Calculated properties

single Zr atom on free-standing graphene with a C monovacancy; r²SCAN+rVV10 (remark: not checked against measurements; leaving the opening costs more); barrier to pass through the sheet from where it lands 5.07 eV
tetragonal LaNi2Sn2 in I4/mmm, r2SCAN-optimized geometry; r²SCAN + Boltzmann transport with a constant relaxation time (remark: this method missed its lab check on Hall coefficients for a constant mean free path); ordinary weak-field Hall coefficient at 295 K (negative if electron-like) (field along a) 2.74 ×10⁻¹⁰ m³/C; ordinary weak-field Hall coefficient at 295 K (negative if electron-like) (field along c) -0.908 ×10⁻¹⁰ m³/C; ordinary weak-field Hall coefficient at 295 K (negative if electron-like) (averaged over directions) 1.52 ×10⁻¹⁰ m³/C
rhombohedral Al2O3 in R-3c, glide on (0001) with slip vector 1/3[11-20], glide plane in the 0.48 Å interlayer gap; r²SCAN; slip vector length 4.759 Å
single Ta adatom supported on a WS2 monolayer sheet, non-reacted adsorption configuration; r²SCAN+rVV10 (remark: this method missed its lab check); binding energy against the free atom (positive if bound) 2.35 eV
zinc-blende SiC (3C, F-43m) with 3.12% B substitution on the Si sublattice (1.5×10²¹ dopants/cm³), non-SOC calculation, ordered array of neutral impurities, host at its undoped r2SCAN lattice constants; LAK on r²SCAN geometries (remark: the same calculation in HSE06 missed its lab check); optical effective mass (undoped host with as many holes in rigid bands) 0.710 m_e; unscreened plasma energy (undoped host with as many holes in rigid bands) 1.71 eV
unsupported w-ZnO(0001) film (P6_3mc, 4 cation layers), 2 by 2 cell, the positive face taking up 2 F⁻ and the negative face the same number of H⁺ for every 36 Å²; PBEsol on r²SCAN+rVV10 geometries (remark: not checked against measurements; rough, as the bare film leaves this phase); energy change from the bare film (per pair of charges put on the faces, taking up HF, negative if favorable) -1.832 eV
cubic InP in F-43m, (110) antiphase boundary, after in-plane rigid-body translation from the ideal structure, hole concentration 2×10²⁰ cm⁻³; HSE06 on r²SCAN geometries (remark: not checked against measurements; the cell has little or no gap); fault energy 430 mJ/m²
amorphous InGaZnO4 of low density (5.53 g/cm³), O atom (bonded to 1 In, 2 Ga and 1 Zn; 2.67 Å from the defect) at an O vacancy (charge +2; the missing O was bonded to 2 In and 2 Ga; nearest metals In at 2.3 Å, Ga at 2.5 Å, In at 2.6 Å, Ga at 3.0 Å and Ga at 3.3 Å); HSE06 on r²SCAN geometries (remark: such values missed their lab check; a learned potential made the glass); quadrupole coupling C_Q of ¹⁷O 2.40 MHz
clean Ru(0001), reaction Ru(tmm)(CO)3 → Ru(tmm)(CO)2* + CO* (Ru(tmm)(CO)3 = tricarbonyl(trimethylenemethane)ruthenium) at a full inhibitor layer of hexanethiol (bound by HexSH → C6H13S* + ½ H2; 5.7 per nm²), less one molecule per cell,, A = 1.57 nm², P = 10 Pa; transition-state theory on rev-vdW-DF2//r²SCAN+rVV10 (remark: not checked against measurements; from a constrained structure, not a true saddle; the inhibitors move aside, over an unknown barrier; the top may be a constrained point on the way into the layer; with estimated vibrations); Arrhenius activation energy of the reaction from the adsorbed state (250 °C) 1.36 eV; log10 of the rate constant of the reaction from the adsorbed state in s⁻¹ (250 °C) -0.3; log10 of the reverse rate constant in s⁻¹ (250 °C) -3.0; log10 of the reaction probability per collision (250 °C) -14.1
a shorted capacitor of polar (Pca21) HfO2 (001) between Zr-ended ZrN(111) electrodes, 8 cation planes thick, rock-salt ZrN strained to fit the film, abrupt single-domain model, polarization counted from cubic fluorite; RPBE on r²SCAN+rVV10 geometries (remark: not checked against measurements; the electrode is strained by up to 6.9%); out-of-plane electric field in the film (negative if it opposes the polarization) -2.7 MV/cm
a-SiO2 (4.1 OH/nm²), methanethiol adsorbed, A = 1.45 nm², P = 10 Pa; transition-state theory on rev-vdW-DF2//r²SCAN+rVV10 (remark: not checked against measurements; one patch of a glass that a learned potential made; the slab has a lower form); log10 of the equilibrium fractional coverage by the intact molecule, ignoring reactions (250 °C) -5.7
cubic Al3Sc in Pm-3m, L12 structure, in shear on (111) along [1-10], other stresses relaxed; RPBE; true shear stress (at 1.4% shear strain) 1.00 GPa; true shear stress (at 3.5% shear strain) 2.42 GPa; true shear stress (at 7% shear strain) 4.43 GPa; true shear stress (at 10.5% shear strain) 5.59 GPa; true shear stress (at 14% shear strain) 6.22 GPa; true shear stress (at 17.5% shear strain) 6.63 GPa